We ran LDA on monoclinic Ti5VPb2O (Cm, no. 8) and found that its DOS near EF (about ±0.4 eV) is 0.952 states/eV per atom.
We ran HSE06 on niobium incorporated on the zirconium sublattice in tetragonal YZr2Ga9 (P4/mmm, no. 123) (1 of 4 replaced) and found that its DOS near EF (about ±0.4 eV) is 0.348 states/eV per atom.
We ran LDA on tetragonal ordered In0.8Al0.2Sb (I-4m2, no. 119) (remark: doubtful: it includes the strain energy of another functional's geometry) and found that its ΔEf is -0.11 eV/atom.
We ran r²SCAN on a neutral indium vacancy (site 1 of 3) in monoclinic ordered In0.375Ga0.625N (Pm, no. 6) (32-atom supercell, elemental reference states) and found that its E_f is 5.81 eV.
When a (10-11)-oriented surface of rhombohedral RhPd4 (R-3m, no. 166) (t_film = 7.1 Å) is calculated with HSE06 (remark: doubtful: the average over energy may be far from the value at the Fermi level itself, and can even change the other way), the DOS near EF (about ±0.2 eV) is 0.895 states/eV per atom.
When a neutral arsenic vacancy (next to 4 In) in triclinic In3GaPAs3 (P1, no. 1) (32-atom supercell, elemental reference states) is calculated with LDA (remark: doubtful: it includes the strain energy of another functional's geometry), the E_f is 2.45 eV.
We ran r²SCAN on potassium incorporated on the strontium sublattice in hexagonal SrZn5 (P6/mmm, no. 191) (1 of 6 replaced) and found that its DOS near EF (about ±0.4 eV) is 0.366 states/eV per atom.
We ran LDA on the (110) surface of TaNbWMo (P4mm) (6.8 Å film) and found that its DOS near EF (about ±0.2 eV) is 1.087 states/eV per atom.
When cadmium incorporated on the silver sublattice in rhombohedral LaAu4AgGa2 (R-3m, no. 166) (1 of 4 replaced) is calculated with r²SCAN, the DOS near EF (about ±0.4 eV) is 0.344 states/eV per atom.
We ran PET-OMat-S (machine-learned potential) on a (11-20)-oriented surface of hexagonal Zr2VC (P63/mmc, no. 194) (t_film = 6.4 Å) and found that its E_surf is 1.48 J/m2.
We ran MACE-MPA-0 (machine-learned potential) on chromium incorporated on the aluminum sublattice in rhombohedral Al6Ge5 (R-3c, no. 167) (1 of 24 replaced) and found that its ΔE_sub is 1.18 eV.
When Se substituting for P (next to 3 Al and 1 In) in InAl3PAs3 (P3m1) (1 in 6) is calculated with HSE06 (remark: doubtful: it includes the strain energy of another functional's geometry), the ΔE_sub is 0.80 eV.
We ran HSE06 on a (1 0 0)-oriented surface of tetragonal Ca2BeN2 (I4/mmm, no. 139) (t_film = 3.5 Å) and found that its IP is 2.08 eV.
When orthorhombic AgHS (Ama2, no. 40) is calculated with r²SCAN, the lattice parameter a is 6.044 angstrom, the b lattice parameter is 6.254 angstrom and the c is 5.661 angstrom.
When Al3In3P2As3Sb (Pmm2) is calculated with r²SCAN, the bulk modulus K is 67 GPa.
We ran PBEsol on arsenic incorporated on the copper sublattice in chalcopyrite CuAlS2 (1 of 10 replaced) and found that its ΔE_sub is 2.81 eV.
When zinc incorporated on the indium sublattice in rhombohedral InFeB2O6 (R-3, no. 148) (1 of 4 replaced) is calculated with HISS (remark: not the ground state), the M_tot per cell is 19 Bohr magnetons and the largest single-site spin moment (m_max) is 4.301 Bohr magnetons.
When a (0 1 0)-oriented surface of orthorhombic ZnInNO (Pmc21, no. 26) (t_film = 5.8 Å) is calculated with r²SCAN+D4 (remark: doubtful: the cells may differ in a second way, such as a distortion that only some of them made, so their differences needn't come from the stated change), the E_surf is 0.76 J/m2.
We ran r²SCAN on a neutral nitrogen vacancy in tetragonal HfZrN2O (I4mm, no. 107) (25-atom supercell, elemental reference states) (remark: doubtful) and found that its E_f is 4.39 eV.
We ran AM05 on a (0 0 1)-oriented surface of monoclinic La8PdSn2 (C2/m, no. 12) (t_film = 19.3 Å) and found that its work function is 2.32 eV.
When rhombohedral Ti2Co3Al2 (R3m, no. 160) is calculated with HSE06, the DOS near EF (about ±0.2 eV) is 0.434 states/eV per atom, the spin polarization around the Fermi energy is 30.50 % and the largest single-site spin moment (m_max) is 2.071 Bohr magnetons.
When gallium incorporated on the silicon sublattice in orthorhombic Cu2SiSe3 (Cmc21, no. 36) (1 of 6 replaced) is calculated with PBEsol, the ΔE_sub is -0.48 eV.
We ran WC on neutral mercury on the magnesium site in monoclinic MgHg2STe2 (Cm, no. 8) (36-atom supercell, elemental reference states) (remark: doubtful: it includes the strain energy of another functional's geometry) and found that its E_f is 1.69 eV.
We ran SG4 on a (10-10)-oriented surface of hexagonal Ti6GeSi2 (P-62m, no. 189) (t_film = 17.8 Å) and found that its DOS near EF (about ±0.2 eV) is 0.893 states/eV per atom.
We ran PBEsol on a neutral Zr-on-Mg antisite in MgZrPdZn (F-43m) (32-atom cell, from the pure elements) and found that its E_f is 0.61 eV.
We ran r²SCAN on triclinic Y11ScPd2Ni2 (P1, no. 1) (intermediate pair) and found that its closest separation of the Sc atom pair is 4.154 angstrom.
When a (10-11)-oriented surface of μ-Nb6Ni7 (t_film = 12.4 Å) is calculated with vdW-DF2, the calculated bandgap energy is 0.00 eV.
We ran LDA on neutral carbon on the nitrogen site in tetragonal Al4CN2O (I-42m, no. 121) (supercell of 40 atoms) and found that its M_tot per cell is 1 Bohr magnetons and its largest single-site spin moment (m_max) is 0.382 Bohr magnetons.
We ran r²SCAN on copper incorporated on the silver sublattice (14-fold site) in tetragonal SrAg6Sn2 (P4/mmm, no. 123) (1 of 24 replaced) and found that its DOS near EF (about ±0.4 eV) is 0.278 states/eV per atom.
When a (1 0 0)-oriented surface of tetragonal Co2AgCu (I4/mmm, no. 139) (t_film = 5.3 Å) is calculated with r²SCAN, the magnetic moment is 0.97 μ_B/atom.
When Si substituting for In (site 2 of 4) in In4GaAlSb6 (C2) (1 in 12) is calculated with LDA, the DOS near EF (about ±0.4 eV) is 0.416 states/eV per atom.
We ran PBEsol on a (1 1 0)-oriented surface of monoclinic Ta2Se3 (P21/m, no. 11) (t_film = 8.9 Å) and found that its E_surf is 1.45 J/m2.